Ni5Mn4 (I4/mmm, No. 139)
functional: MACE-MPA-0 (machine-learned potential)
remark: not the ground state
stiffness matrix element C44: 123.2 GPa
Poisson's ratio νH in the Hill approximation: 0.185
isotropic aggregate VP: 5.199 km s⁻¹
transverse sound velocity vt of the polycrystalline aggregate: 3.233 km s⁻¹
elastic Debye temperature θD: 465.8 K

Au2Pt7Cu5W2 (I-42m, No. 121)
functional: PET-OMat-S (machine-learned potential)
stiffness matrix element C44: 58.10 GPa
Poisson's ratio νH in the Hill approximation: 0.382
isotropic aggregate VP: 3.967 km s⁻¹
transverse sound velocity vt of the polycrystalline aggregate: 1.731 km s⁻¹
elastic Debye temperature θD: 236.8 K

CdCuPdLa (R3m, No. 160)
functional: PET-OMat-S (machine-learned potential)
stiffness matrix element C44: 24.58 GPa
Poisson's ratio νH in the Hill approximation: 0.346
isotropic aggregate VP: 3.466 km s⁻¹
transverse sound velocity vt of the polycrystalline aggregate: 1.683 km s⁻¹
elastic Debye temperature θD: 201.3 K

CuPdCoFe3 (P3m1, No. 156)
functional: PET-OMat-S (machine-learned potential)
stiffness matrix element C44: 44.91 GPa
Poisson's ratio νH in the Hill approximation: 0.367
isotropic aggregate VP: 5.076 km s⁻¹
transverse sound velocity vt of the polycrystalline aggregate: 2.329 km s⁻¹
elastic Debye temperature θD: 337.9 K

ZrAg8 (I4/mmm, No. 139)
functional: GFN1-xTB (tight binding)
stiffness matrix element C44: 31.96 GPa
Poisson's ratio νH in the Hill approximation: 0.399
isotropic aggregate VP: 3.812 km s⁻¹
transverse sound velocity vt of the polycrystalline aggregate: 1.563 km s⁻¹
elastic Debye temperature θD: 195.4 K

Zr2MnZn (P4/mmm)
functional: PET-OMat-S (machine-learned potential)
stiffness matrix element C44: 61.73 GPa
Poisson's ratio νH in the Hill approximation: 0.334
isotropic aggregate VP: 5.123 km s⁻¹
transverse sound velocity vt of the polycrystalline aggregate: 2.555 km s⁻¹
elastic Debye temperature θD: 329.7 K

Cd7STe6 (I-4m2, No. 119)
functional: Stillinger-Weber (force field)
stiffness matrix element C44: 25.43 GPa
Poisson's ratio νH in the Hill approximation: 0.292
isotropic aggregate VP: 3.574 km s⁻¹
transverse sound velocity vt of the polycrystalline aggregate: 1.936 km s⁻¹
elastic Debye temperature θD: 201.4 K

In2AuNi5 (I4/mmm, No. 139), constrained to the CoNi5In2 lattice
functional: SevenNet-l3i5 (machine-learned potential)
stiffness matrix element C44: 82.22 GPa
Poisson's ratio νH in the Hill approximation: 0.362
isotropic aggregate VP: 4.981 km s⁻¹
transverse sound velocity vt of the polycrystalline aggregate: 2.318 km s⁻¹
elastic Debye temperature θD: 330.0 K

Al3CuAs2Te2 (P-4m2, No. 115)
functional: PET-OMat-S (machine-learned potential)
stiffness matrix element C44: 39.91 GPa
Poisson's ratio νH in the Hill approximation: 0.276
isotropic aggregate VP: 4.731 km s⁻¹
transverse sound velocity vt of the polycrystalline aggregate: 2.634 km s⁻¹
elastic Debye temperature θD: 296.0 K

SrBi2TiO6 (R3)
functional: MACE-MPA-0 (machine-learned potential)
stiffness matrix element C44: 23.36 GPa
Poisson's ratio νH in the Hill approximation: 0.363
isotropic aggregate VP: 3.841 km s⁻¹
transverse sound velocity vt of the polycrystalline aggregate: 1.782 km s⁻¹
elastic Debye temperature θD: 239.6 K

Co5Rh (P-62m, No. 189)
functional: PET-OMat-S (machine-learned potential)
stiffness matrix element C44: 80.86 GPa
Poisson's ratio νH in the Hill approximation: 0.250
isotropic aggregate VP: 5.255 km s⁻¹
transverse sound velocity vt of the polycrystalline aggregate: 3.034 km s⁻¹
elastic Debye temperature θD: 444.4 K

Y4CPb2 (I4/mmm, No. 139)
functional: SevenNet-l3i5 (machine-learned potential)
stiffness matrix element C44: 4.48 GPa
Poisson's ratio νH in the Hill approximation: 0.374
isotropic aggregate VP: 3.561 km s⁻¹
transverse sound velocity vt of the polycrystalline aggregate: 1.600 km s⁻¹
elastic Debye temperature θD: 179.8 K

CaLaCo4Ge4 (P4/mmm)
functional: PET-OMat-S (machine-learned potential)
stiffness matrix element C44: 67.02 GPa
Poisson's ratio νH in the Hill approximation: 0.261
isotropic aggregate VP: 4.991 km s⁻¹
transverse sound velocity vt of the polycrystalline aggregate: 2.838 km s⁻¹
elastic Debye temperature θD: 366.3 K

Tl2LaNaI6 (R3, No. 146)
functional: PET-OMat-S (machine-learned potential)
stiffness matrix element C44: 5.05 GPa
Poisson's ratio νH in the Hill approximation: 0.339
isotropic aggregate VP: 1.887 km s⁻¹
transverse sound velocity vt of the polycrystalline aggregate: 0.930 km s⁻¹
elastic Debye temperature θD: 86.03 K

InNi6Sb (P4/mmm, No. 123)
functional: PET-OMat-S (machine-learned potential)
stiffness matrix element C44: 91.60 GPa
Poisson's ratio νH in the Hill approximation: 0.309
isotropic aggregate VP: 5.294 km s⁻¹
transverse sound velocity vt of the polycrystalline aggregate: 2.782 km s⁻¹
elastic Debye temperature θD: 394.9 K

V5IrSi2 (P-4m2)
functional: PET-OMat-S (machine-learned potential)
stiffness matrix element C44: 102.5 GPa
Poisson's ratio νH in the Hill approximation: 0.267
isotropic aggregate VP: 6.722 km s⁻¹
transverse sound velocity vt of the polycrystalline aggregate: 3.789 km s⁻¹
elastic Debye temperature θD: 533.1 K